DFT results

1. neutral B atom interacting with a neutral Zr atom in vacuum, lowest electronic state found, the interaction energy over the bare nuclei's repulsion: scalar-relativistic r²SCAN (remark: not checked against measurements; r2SCAN's free Zr atom has a configuration that isn't the lowest in CCSD(T)) screening function (0.7 Å apart) 0.0393, screening function (0.8 Å apart) 0.0274, screening function (0.9 Å apart) 0.0185, screening function (1 Å apart) 0.0123, screening function (1.1 Å apart) 0.00803, screening function (1.2 Å apart) 0.00498
2. rutile TiO2(110) after chlorination to a terminal Cl density of 2.6/nm² and a bridging Cl density of 2.6/nm², etch step *TiCl2 + *O + HF(g) + HF(g) → *TiCl2-F + *O-H + HF(g) (HF splitting its H-F bond over TiCl2 and O, with a second HF as the proton's relay), at a site where one Ti atom starts bonded to O at 1.83, O at 1.84, O at 1.96, O at 2.01, Cl at 2.47, Cl at 2.50 Å, 1.15 nm² cell: RPBE//r²SCAN+rVV10 (remark: not checked against measurements; a barrierless path may exist; a higher saddle may lie on the way; includes the strain of a crowded layer; other bonds change too; sensitive to the slab's thickness; the barrier may be largely the molecule's release from another site; the product isn't quite the equation's; the saddle covers only a later part of the step; the saddle covers only part of the step) reverse barrier (from the adsorbed products) 0.92 eV
3. amorphous InGaZnO4, O atom (bonded to 3 In and 1 Ga; 2.94 Å from the defect) at interstitial H (charge -1; as a hydroxyl; nearest metals In at 2.4 Å, Zn at 2.5 Å, Ga at 2.6 Å, Zn at 2.9 Å and In at 3.0 Å): r²SCAN (remark: not checked against measurements; a learned potential made the glass; the structure isn't a minimum in HSE06; it may ionize in a larger cell; metals trap two of the electrons, and in HSE06 such forms are almost never as stable as charge +1; without the cell's charged background, about 0.2 eV higher per unit of positive charge; with the core hole its sign may differ) initial-state O 1s binding-energy shift (relative to its element's mean in the defect-free film) -0.25 eV, initial-state O 1s binding-energy shift (relative to the same atom without the defect) 0.17 eV
4. SiF3-N(SiH3)2 cluster model of silicon nitride at the third transition state of HF-mediated Si–N bond hydrolysis in water, 3 further explicit waters, etchant at 1 mol/L, associative path; at this point: Si-O forms: B3LYP-D4/C-PCM Si-N distance (bond to the leaving group) 1.954 Å, magnitude of the imaginary frequency 87 cm-1, Si-O distance (forming bond) 3.042 Å, angle between the forming bond and the bond to the leaving group 86 degrees